Tl4O3 [P2_1/m], CB electrons by r²SCAN + spin-orbit coupling (remark: The undoped crystal's own electrons and holes change the coefficient by 10 μV/K or more up to 10¹⁸ per cm³ at 900 K, and the second set's often at heavier doping and lower temperature too. Those values hang on the gap, and on giving electrons and holes the same relaxation time. r2SCAN usually makes a gap too narrow. HSE06 gives these bands a gap of 1.19 eV) → Seebeck coefficient at 300 K (doping 1e+18 per cm³) -390 μV/K, Seebeck coefficient at 300 K (doping 1e+19 per cm³) -201 μV/K, Seebeck coefficient at 300 K (doping 1e+20 per cm³) -66 μV/K